Simulation summary

Task: estimate the HSE06+D3 result for a sheet of Ga2Se5 (C2/m) (2 layers).
Answer: calculated minimum vertical band gap 2.460 eV